formula & symmetry & case & method & result \\
\hline
Ni1 O4 Se1 & Cmcm & (011)-oriented surface & r2SCAN+U & surface formation energy 0.63 J/m2 \\
LiMgPtGa & P63mc & - & r2SCAN+rVV10 & theoretical density 7.47 g cm⁻³; energy relative to competing phases 50 meV/atom; E_coh 3.80 eV/atom; electronic density of states at the Fermi level N(E_F) 0.44 per eV per atom \\
Nb3 O24 Sc11 & P1 & - & HSE & theoretical E_g 4.80 eV \\
C2 Si1 Th1 & I4̄2d & - & HSE & theoretical E_g 0.89 eV \\